Task: estimate the DFT-PBEsol result for Pt2LiIn [P4/mmm] (on the lattice of Pt2CuIn).
Answer: basal-plane ρλ 10.96 10⁻¹⁶ Ω m² and ρ × λ parallel to the c axis 8.454 10⁻¹⁶ Ω m²

Task: estimate the DFT-PBEsol result for Os [P63/mmc].
Answer: basal-plane ρλ 6.359 10⁻¹⁶ Ω m² and ρ × λ parallel to the c axis 4.300 10⁻¹⁶ Ω m²

Task: estimate the DFT-PBEsol result for PdPt3 [P4/mmm] (on the lattice of PdNi3).
Answer: basal-plane ρλ 3.319 10⁻¹⁶ Ω m² and ρ × λ parallel to the c axis 3.367 10⁻¹⁶ Ω m²

Task: estimate the DFT-PBE result for RhBi [No. 194] (on the lattice of PtBi).
Answer: basal-plane ρλ 8.823 10⁻¹⁶ Ω m² and ρ × λ parallel to the c axis 9.960 10⁻¹⁶ Ω m²

Q: What does DFT-PBEsol give for NiAl [No. 129]?
A: The basal-plane ρλ is 7.216 10⁻¹⁶ Ω m² and the ρ × λ parallel to the c axis is 10.06 10⁻¹⁶ Ω m².

Q: What does DFT-PBE give for Ca2N [R-3m] (at 1.5 GPa)?
A: The basal-plane ρλ is 21.83 10⁻¹⁶ Ω m² and the ρ × λ parallel to the c axis is 212.1 10⁻¹⁶ Ω m².

Q: What does DFT-PBEsol give for RuIrNi [No. 107] (on the lattice of RuCoNi)?
A: The basal-plane ρλ is 3.741 10⁻¹⁶ Ω m² and the ρ × λ parallel to the c axis is 5.702 10⁻¹⁶ Ω m².

Q: What does vdW-DF-cx give for BiI2 [I4/mmm]?
A: The basal-plane ρλ is 15.43 10⁻¹⁶ Ω m² and the ρ × λ parallel to the c axis is 27.12 10⁻¹⁶ Ω m².

Q: What does DFT (LDA) give for TaS2 [No. 166]?
A: The basal-plane ρλ is 9.434 10⁻¹⁶ Ω m² and the ρ × λ parallel to the c axis is 83.91 10⁻¹⁶ Ω m².

Task: estimate the DFT-PBEsol result for TaPbSe2 [No. 187].
Answer: basal-plane ρλ 13.85 10⁻¹⁶ Ω m² and ρ × λ parallel to the c axis 53.94 10⁻¹⁶ Ω m²

Q: What does DFT-PBEsol give for Au2AgIn [No. 156]?
A: The basal-plane ρλ is 11.55 10⁻¹⁶ Ω m² and the ρ × λ parallel to the c axis is 12.83 10⁻¹⁶ Ω m².

Task: estimate the PBE+D3(BJ) result for HfTe2 [P-3m1].
Answer: basal-plane ρλ 25.55 10⁻¹⁶ Ω m² and ρ × λ parallel to the c axis 77.31 10⁻¹⁶ Ω m²